First-principles data

[r2SCAN+rVV10] Y2O3 with an amorphous structure, one He atom, solute at rest in its lowest-energy site in one amorphous cell, centred 1.78 Å from the nearest atom of the solute-free host, minimum solute–host separation r(He–O) = 2.42 Å (remark: a learned potential made the glass; bonds of the glass change; counted from a lower form of the glass): Bader topological charge of He = -0.04 e, Δr_max of the host atoms = 1.16 Å, ΔE_strain of the amorphous host = 0.04 eV
[r²SCAN] single He atom inserted into amorphous WN, in one cell, at the highest saddle of the easiest endless path, with nearby atoms W 1.90, W 2.03, N 2.11, N 2.17 Å away (remark: a learned potential made the glass): atoms-in-molecules (AIM) net charge on the He atom = -0.11 e, estimated partial volume per He atom = 11.6 Å³, max. host atom displacement (W moves most) = 0.51 Å
[r²SCAN] hexagonal VSi2 (P6222, no. 180), He(i) migration, at the highest-energy transition state for diffusion along [001], He coordinated by 1 V and 1 Si: QTAIM atomic charge q(He) = -0.17 e, QTAIM atomic basin volume of He = 3.6 Å³
[r2SCAN+rVV10] Ta3N5 with an amorphous structure, one He atom, at one cell's bottleneck, in a ring of 5 Ta and 5 N atoms, centred 1.91 Å from the nearest atom of the undisturbed glass, closest contact He to Ta 2.10 Å, at the transition state (remark: a learned potential made the glass; bonds of the glass change): Bader topological charge of He = -0.06 e, Δr_max of the host atoms = 0.37 Å, ΔE_strain of the amorphous host = 0.36 eV
[r²SCAN] tetragonal Ta (P42/mnm, no. 136), vacancy-trapped helium, minimum-energy V_Ta site, He neighbors: 2 Ta: QTAIM atomic charge q(He) = -0.12 e, QTAIM atomic basin volume of He = 5.6 Å³
[r2SCAN (VASP)] GaP (F-43m), interstitial He at the coherent twin boundary on (111), a rotation twin, charge 0: net atomic charge of He from Bader analysis, lowest-energy site in the fault = -0.1 e, closest helium–gallium contact at the energetically preferred site inside the fault = 2.517 Å, helium Bader net charge away from the fault (bulk-like site) = -0.1 e, distance from He to its nearest Ga neighbor in the bulk-like region far from the fault = 2.414 Å, defect relaxation volume away from the fault, in the bulk-like region = 3.7 Å³
[r²SCAN] tetragonal TiAl3 (I4/mmm, no. 139), He(i) migration, He surrounded by 2 Ti and 4 Al at the rate-determining saddle point for three-dimensional diffusion: QTAIM atomic charge q(He) = -0.26 e, QTAIM atomic basin volume of He = 4.6 Å³
[r²SCAN] tetragonal Ru2Al3 (I4/mmm, no. 139), He(i) migration, highest TS for 2D diffusion in the (001) plane, He coordination: 2 Al: QTAIM atomic charge q(He) = -0.23 e, QTAIM atomic basin volume of He = 4.2 Å³
[r²SCAN] cubic Pt (Fm-3m, no. 225), He(i), He at its preferred site, with 2 Pt in its coordination shell (remark: run without spin, though r2SCAN would give the crystal moments): QTAIM atomic charge q(He) = -0.06 e, QTAIM atomic basin volume of He = 3.3 Å³